Simulation summary

isolated neutral Rh–Cs atom pair, lowest state found, E(AB) − E(A) − E(B) by scalar-relativistic r2SCAN (remark: not checked against measurements) → E_int at R = 0.35 Å 9123.8 eV, E_int at R = 0.4 Å 6320.4 eV, E_int at R = 0.45 Å 4572.5 eV, E_int at R = 0.5 Å 3392.1 eV, E_int at R = 0.6 Å 1922.0 eV, E_int at R = 0.7 Å 1112.2 eV
B at the Σ13 (431)[-111] symmetric tilt grain boundary in bcc Mo, interstitial, 0.99 solute atoms per nm² by LAK + Landauer transport (remark: the same calculation in r2SCAN missed its lab check on pure metals' clean boundaries; may not be converged) → increase in resistance-area product over the clean boundary -0.018 fΩ m², AR 0.844 fΩ m², electron reflection coefficient R (mean) 49.1 %, conductance per area from the Landauer formula 0.5810 ×10¹⁵ S/m²
clean (111) surface of rhodium, Br atom (bonded to H, and to Rh of the surface) of intact adsorbed HBr, surface coverage 1.01 nm⁻² by PBEsol ΔSCF on r2SCAN+rVV10 geometries (remark: at best metastable, as a reacted form is lower) → binding energy Eb of the bromine 3d5/2 level with respect to the Fermi energy after calibration to one experimental line 70.43 eV
gaseous WCl3Br, name: bromotrichlorotungsten by B2GP-PLYP-D3(BJ)//ωB97X-D3(BJ) (remark: not checked against measurements) → first vertical ionization energy 8.05 eV, adiabatic ionization energy 7.87 eV, E(neutral) − E(anion) with both at the neutral equilibrium geometry 1.51 eV, electron affinity (adiabatic) 2.12 eV, first VDE of the corresponding monoanion 2.72 eV
rutile stannic oxide, Ta_{Sn}, charge state +1 by r²SCAN (remark: such values missed their lab check) → mean O 1s BE shift vs. defect-free bulk in the initial-state approximation (2 atoms 2.0 Å from the defect centre, lower-valued of 2 groups at this distance) 0.59 eV, initial-state O 1s core-level binding energy shift relative to the pristine crystal, averaged over 4 atoms at 2.0 Å from the defect center (higher value of 2 inequivalent site types at that distance) 0.66 eV, initial-state O 1s core-level shift (CLS) in binding energy vs. pristine bulk, mean over 4 atoms 3.6 Å from the defect centre 0.30 eV
O2* → 2 O* on the Al-terminated (100) surface of RuAl by r2SCAN+rVV10//rev-vdW-DF2 (remark: not checked against measurements) → energy of reaction with all species adsorbed separately -3.68 eV
hydroxylated α-Al2O3(0001), with 15.3 bridging OH per nm², surface O atom (bonded to 2 Al, and to Mo of the adsorbate; accepting an H bond from O; 0.1 Å above the adsorbate-free surface's top heavy atom) beside the adsorbed product of the step O-H* + Mo(NtBu)2(NMe2)2 → O-Mo(NtBu)2(NMe2)* + HNMe2, coverage 0.73 per nm² by r2SCAN ΔSCF on r2SCAN+rVV10 geometries (remark: its lab check passed, but had no case like this; the product may have lower forms) → oxygen 1s ionisation energy referred to the adsorbate-free surface's vacuum level after calibration against a single measured line 534.28 eV, ΔEB(O 1s) relative to the substrate line 0.04 eV, O 1s initial-state shift vs. the substrate line 0.76 eV, final-state (screening) contribution to the O 1s binding energy shift from the substrate line -0.72 eV
polar o-phase (Pca21) Hf0.5Zr0.5O2 (010) film with 8 layers of metal ions and vacuum on both sides, 2 H2O adsorbed for every 27 Å² of each face, alternately stacked Hf and Zr planes, polar direction parallel to c by LDA on r2SCAN+rVV10 geometries (remark: not checked against measurements) → energy with respect to the bulk monoclinic (P21/c) phase and isolated H2O at 0 K -44.0 meV per cation, energy of the parent bulk crystal relative to the bulk monoclinic (P21/c) phase 43.3 meV per cation
W(110)/amorphous Al2O3/W(110) stack, model's 2 O atoms bonded to two Al and one W in the amorphous Al2O3 in a stack by PBEsol on r2SCAN geometries (remark: atoms' shifts narrowly missed their lab check; one small model of the interface; the stack has a lower, rebuilt form; the shift's zero is unsure by a few tenths of an eV) → mean O 1s binding energy shift in the initial-state approximation, relative to the average binding energy in amorphous Al2O3 at 3–5.5 Å from the metal -0.27 eV, lowest oxygen 1s core-level binding-energy shift (initial state) from the average over the amorphous Al2O3 region 3 to 5.5 Å from the metal -0.27 eV, maximum initial-state ΔEB(O 1s) relative to the mean EB at 3–5.5 Å from the metal in amorphous Al2O3 -0.27 eV
the gas-phase dissociative electron attachment e⁻ + ZrCl(OH)3 → ZrCl(OH)2 + OH⁻ by ωB97M-V//ωB97X-D3(BJ) (remark: not checked against measurements) → thermochemical threshold Eth(0 K) 3.68 eV
P42/nmc tetragonal ZrO2, Cd on 9.38% of cation sites, compensating O vacancies on 4.69% of O sites, zero pressure, one Zr29Cd3O61 SQS by r2SCAN+rVV10 (remark: the tetragonal cell is distorted, and is tetragonal only on average) → average QTAIM atomic charge of Cd 1.35 e, average QTAIM atomic charge of Zr 2.69 e, average QTAIM atomic charge of O -1.35 e
aqueous conversion of [Zr(C3H6NO2)(OH)3(H2O)] (distorted octahedral, singlet, ligand bound by 1 amine N and 1 carboxyl O) to [Zr(C3H6NO2)(OH)3(H2O)2] (pentagonal bipyramidal, singlet, ligand bound by 1 amine N and 1 carboxyl O), balanced by liquid water; ligand, in any protonation state: L-alaninate by LC-ωPBE-D3(BJ)/SMD//B3LYP-D4 with no outer waters (remark: not checked against measurements) → standard Gibbs energy change (ΔG°, 25 °C) 28.8 kJ/mol
amorphous In-Zn oxide (In:Zn = 1:1), In atom (neighbours O at 2.06, 2.14, 2.15, 2.22 and 2.24 Å; nearest metal Zn at 2.90 Å; 3.84 Å from the defect) at interstitial H (charge 0; as H on metal; nearest metals Zn at 1.8 Å, Zn at 1.8 Å, Zn at 2.9 Å, Zn at 3.1 Å and In at 3.6 Å) by r²SCAN (remark: a learned potential made the glass; this form is never the stable one in HSE06) → s-channel spin population in the atom's projector augmented-wave sphere -0.003 electrons, atomic p spin population (PAW sphere) -0.002 electrons, l = 2 spin population in the atom's PAW augmentation sphere 0.002 electrons
hydrolytic Ge–Ge scission of GeH(GeH3)(SiH3)-GeH3, a cluster model for SiGe, in water, 3 additional explicit water molecules, pure water, direct pathway without an adduct by r2SCAN-D4/SMD//B3LYP-D4 (remark: this method missed its lab check; the change with temperature is unreliable; a lower path may exist; ωB97M-V's barriers for Ge and SiGe are far above those from measured etch rates) → log10(k_Eyring/s⁻¹) per bond at 80 °C in pure water -14.7, log10(k_Eyring/s⁻¹) per bond at 160 °C in pure water -10.7
cubic Sc2O3 in Ia-3, Ge on Sc's site, on the 8a site with 6 O neighbours at a mean 2.12 Å by r2SCAN with HSE06 band edges (remark: this method missed its lab check) → highest stable defect charge state 1 e, lowest stable charge state q -1 e
tetragonal molybdenum disilicide in I4/mmm, random substitution of silicon by germanium, 18% of Si sites, equivalent to 12.2 per 100 total lattice sites by GGA-PBEsol → shortest Ge–Ge distance 2.64 angstrom, shortest Ge–Mo distance 2.58 angstrom, shortest Ge–Si distance 2.60 angstrom, shortest Mo–Mo distance 3.16 angstrom, shortest Mo–Si distance 2.55 angstrom, shortest Si–Si distance 2.55 angstrom